{"compound": "BaPdBiO6", "space_group": "P312", "method": "LDA", "ΔEf [eV/atom]": -1.47}